Calculated properties

compound	space group	theory	remark	result
Zn2GeSi2O8	C2/m	PBEsol	-	VRH shear modulus G 77.58 GPa; aggregate Young's modulus Y (VRH) 202.2 GPa; ν (Hill average) 0.303
α-RbN3	-	HSE06	-	VRH shear modulus G 9.82 GPa; aggregate Young's modulus Y (VRH) 24.94 GPa; elastic constant C11 34.72 GPa; elastic constant C12 13.30 GPa; elastic constant C13 9.66 GPa; elastic constant C33 29.15 GPa
AuN2Te	P-1	rev-vdW-DF2	-	VRH shear modulus G 3.65 GPa; aggregate Young's modulus Y (VRH) 9.63 GPa; ν (Hill average) 0.319
Sr6AlInO2	Fm-3m	SevenNet-l3i5 (machine-learned potential)	-	VRH shear modulus G 21.33 GPa; aggregate Young's modulus Y (VRH) 53.91 GPa; maximum zone-centre phonon frequency ω_max of the modelled cell 266.3 cm-1; mixing enthalpy with respect to Pm-3m Sr3InO and Pm-3m Sr3AlO -2.563 meV/atom; ν (Hill average) 0.264; vL (polycrystal) 4.038 km s⁻¹
Ba2MgSeO6	Fm-3m	SevenNet-l3i5 (machine-learned potential)	-	VRH shear modulus G 70.45 GPa; aggregate Young's modulus Y (VRH) 176.6 GPa; elastic constant C11 177.5 GPa; elastic constant C12 90.38 GPa; elastic constant C44 97.25 GPa; ν (Hill average) 0.254
In2Al3GaP4As2	C2	HSE06	-	VRH shear modulus G 42.94 GPa; aggregate Young's modulus Y (VRH) 108.8 GPa; mixing enthalpy with respect to Imm2 InAl2P2As and Imm2 InGa2P2As 3.441 meV/atom; ν (Hill average) 0.267; empirical-model Hv 6.484 GPa; vL (polycrystal) 5.847 km s⁻¹
W3Mo2Ge2Si8	C2/m	PET-OMAD-S (machine-learned potential)	-	VRH shear modulus G 158.7 GPa; aggregate Young's modulus Y (VRH) 378.1 GPa; ν (Hill average) 0.192; vL (polycrystal) 6.785 km s⁻¹; transverse wave speed cT in a polycrystalline solid 4.191 km s⁻¹; Debye characteristic temperature from elastic data 575.9 K
Zr6CN4O	C2	MACE-MPA-0 (machine-learned potential)	-	VRH shear modulus G 126.4 GPa; aggregate Young's modulus Y (VRH) 322.1 GPa; maximum zone-centre phonon frequency ω_max of the modelled cell 540.0 cm-1; mixing enthalpy with respect to C2/m Zr6C5O and C2/m Zr6N5O -36.71 meV/atom; ν (Hill average) 0.274; vL (polycrystal) 7.592 km s⁻¹
Zn4TeSSe2	Pm	Stillinger-Weber (force field)	-	VRH shear modulus G 34.33 GPa; aggregate Young's modulus Y (VRH) 90.08 GPa; maximum zone-centre phonon frequency ω_max of the modelled cell 415.4 cm-1; mixing enthalpy with respect to Pmc21 Zn2SSe and Pmc21 Zn2TeSe 26.02 meV/atom; ν (Hill average) 0.312; vL (polycrystal) 4.965 km s⁻¹
Sc6Sb5Se	C2/m	PET-OMAD-S (machine-learned potential)	-	VRH shear modulus G 39.39 GPa; aggregate Young's modulus Y (VRH) 99.26 GPa; ν (Hill average) 0.260; vL (polycrystal) 4.655 km s⁻¹; transverse wave speed cT in a polycrystalline solid 2.652 km s⁻¹; Debye characteristic temperature from elastic data 305.7 K
Ti6In6P2N	C2/m	PET-OMAD-S (machine-learned potential)	-	VRH shear modulus G 46.38 GPa; aggregate Young's modulus Y (VRH) 118.5 GPa; maximum zone-centre phonon frequency ω_max of the modelled cell 531.5 cm-1; mixing enthalpy with respect to R-3m Ti2In2N and R-3m Ti2In2P 24.04 meV/atom; ν (Hill average) 0.278; vL (polycrystal) 4.877 km s⁻¹
CaZnO2	P3121	PBEsol	-	VRH shear modulus G 17.05 GPa; aggregate Young's modulus Y (VRH) 48.65 GPa; elastic constant C11 147.8 GPa; elastic constant C12 129.1 GPa; elastic constant C13 76.62 GPa
NiPt3S4	Fmmm	PET-OMat-S (machine-learned potential)	-	VRH shear modulus G 36.47 GPa; aggregate Young's modulus Y (VRH) 99.39 GPa; maximum zone-centre phonon frequency ω_max of the modelled cell 443.1 cm-1; mixing enthalpy with respect to P42/mmc PtS and P42/mmc NiS 12.25 meV/atom; ν (Hill average) 0.363; vL (polycrystal) 4.383 km s⁻¹
Be2Cd2Sn3PbAs8	C2	PET-OMAD-S (machine-learned potential)	-	VRH shear modulus G 26.16 GPa; aggregate Young's modulus Y (VRH) 67.95 GPa; maximum zone-centre phonon frequency ω_max of the modelled cell 506.3 cm-1; mixing enthalpy with respect to I-4 BeCdSn2As4 and I-4 BeCdPb2As4 -2.268 meV/atom; ν (Hill average) 0.299; vL (polycrystal) 3.957 km s⁻¹
HgIn2PbBr4	C2/m	LDA	doubtful: it relaxed to a cell whose proportions differ from the given one's by over 8%	VRH shear modulus G 9.94 GPa; aggregate Young's modulus Y (VRH) 26.88 GPa; maximum zone-centre phonon frequency ω_max of the modelled cell 138.2 cm-1; ν (Hill average) 0.352; vL (polycrystal) 2.510 km s⁻¹; transverse wave speed cT in a polycrystalline solid 1.200 km s⁻¹
MgS	I-43m	PBEsol	-	VRH shear modulus G 9.58 GPa; aggregate Young's modulus Y (VRH) 26.75 GPa; elastic constant C11 46.52 GPa; elastic constant C12 41.04 GPa; elastic constant C44 20.60 GPa; ν (Hill average) 0.396